{"compound": "zinc blende AlN co-doped with 8.33% Sr and 8.33% Ge on the cation sites", "system": "0 GPa, Al40Sr4Ge4N48 quasirandom supercell, single configuration", "method": "r2SCAN+rVV10", "average QTAIM atomic charge of Al [e]": 2.49, "average QTAIM atomic charge of Ge [e]": 2.00, "average QTAIM atomic charge of Sr [e]": 1.40, "average QTAIM atomic charge of N [e]": -2.35}
{"compound": "orthorhombic HfO2 (Pbcn, nonpolar) with cation substitution levels of 12.5% Al and 6.25% Si and a compensating O-site vacancy fraction of 3.12%", "system": "0 GPa, Hf26Al4Si2O62 quasirandom supercell, single configuration", "method": "r2SCAN+rVV10", "average QTAIM atomic charge of Al [e]": 2.60, "average QTAIM atomic charge of Hf [e]": 2.73, "average QTAIM atomic charge of Si [e]": 3.31, "average QTAIM atomic charge of O [e]": -1.42}
{"compound": "Y-substituted AlN in the layered hexagonal phase, kept flat, with Y at 33.3% cation-site occupancy", "system": "lattice-matched in plane to wurtzite (0001), biaxially strained by +1%, one SQS supercell (Al32Y16N48)", "method": "r2SCAN+rVV10", "average QTAIM atomic charge of Al [e]": 2.49, "average QTAIM atomic charge of Y [e]": 1.95, "average QTAIM atomic charge of N [e]": -2.31}
{"compound": "rocksalt-structured Al0.67Sc0.33N with 2.08% of its cation sites taken by Ca and 2.08% by Ti", "system": "0 GPa, Al30Sc16TiCaN48 quasirandom supercell, single configuration", "method": "r2SCAN+rVV10", "average QTAIM atomic charge of Al [e]": 2.52, "average QTAIM atomic charge of Sc [e]": 1.89, "average QTAIM atomic charge of Ca [e]": 1.36, "average QTAIM atomic charge of Ti [e]": 2.12, "average QTAIM atomic charge of N [e]": -2.28}
{"compound": "As-doped wurtzite AlN (2.08% anion substitution)", "system": "relaxed lattice, Al48N47As simulation cell", "method": "r2SCAN+rVV10", "average QTAIM atomic charge of Al [e]": 2.50, "average QTAIM atomic charge of N [e]": -2.50, "average QTAIM atomic charge of As [e]": -2.31}
{"compound": "cation-anion co-doped bulk Al0.75Sc0.25N in the graphite-like hexagonal phase (sheets held planar, Ti replacing 8.33% of cations and C replacing 8.33% of anions)", "system": "0 GPa, Al32Sc12Ti4C4N44 quasirandom supercell, single configuration", "method": "r2SCAN+rVV10", "average QTAIM atomic charge of Al [e]": 2.51, "average QTAIM atomic charge of Ti [e]": 1.98, "average QTAIM atomic charge of Sc [e]": 1.87, "average QTAIM atomic charge of N [e]": -2.28, "average QTAIM atomic charge of C [e]": -2.53}
{"compound": "zinc blende Al0.67Sc0.33N co-doped with 4.17% Mg and 4.17% Ti on the cation sites", "system": "0 GPa, Al28Sc16Ti2Mg2N48 quasirandom supercell, single configuration", "method": "r2SCAN+rVV10", "average QTAIM atomic charge of Al [e]": 2.48, "average QTAIM atomic charge of Sc [e]": 1.86, "average QTAIM atomic charge of Mg [e]": 1.69, "average QTAIM atomic charge of Ti [e]": 2.02, "average QTAIM atomic charge of N [e]": -2.22}
{"compound": "layered hexagonal (held flat) AlN with P on 2.08% of the anion sites", "system": "stress-free, Al48PN47 cell", "method": "r2SCAN+rVV10", "average QTAIM atomic charge of Al [e]": 2.52, "average QTAIM atomic charge of N [e]": -2.53, "average QTAIM atomic charge of P [e]": -2.45}
{"compound": "AlN, layered hexagonal, buckling suppressed by constraint, cation-site dopants Li (2.08%) and Si (4.17%)", "system": "0 GPa, Al45Si2LiN48 quasirandom supercell, single configuration", "method": "r2SCAN+rVV10", "average QTAIM atomic charge of Al [e]": 2.53, "average QTAIM atomic charge of Si [e]": 3.17, "average QTAIM atomic charge of Li [e]": 0.87, "average QTAIM atomic charge of N [e]": -2.52}
{"compound": "zinc blende AlN co-doped with 25% Be and 25% Sn on the cation sites", "system": "0 GPa, Al24Be12Sn12N48 quasirandom supercell, single configuration", "method": "r2SCAN+rVV10", "average QTAIM atomic charge of Al [e]": 2.49, "average QTAIM atomic charge of Sn [e]": 1.98, "average QTAIM atomic charge of Be [e]": 1.73, "average QTAIM atomic charge of N [e]": -2.17}
{"compound": "zinc blende AlN co-doped with 4.17% Be and 4.17% Ge on the cation sites", "system": "0 GPa, Al44Be2Ge2N48 quasirandom supercell, single configuration", "method": "r2SCAN+rVV10", "average QTAIM atomic charge of Al [e]": 2.49, "average QTAIM atomic charge of Ge [e]": 2.04, "average QTAIM atomic charge of Be [e]": 1.73, "average QTAIM atomic charge of N [e]": -2.44}
{"compound": "zinc blende Al0.75Sc0.25N with Si on 4.17% of the cation sites and C on 4.17% of the anion sites", "system": "stress-free, one quasi-random Al34Sc12Si2C2N46 cell", "method": "r2SCAN+rVV10", "average QTAIM atomic charge of Al [e]": 2.48, "average QTAIM atomic charge of Sc [e]": 1.87, "average QTAIM atomic charge of Si [e]": 3.04, "average QTAIM atomic charge of N [e]": -2.32, "average QTAIM atomic charge of C [e]": -2.99}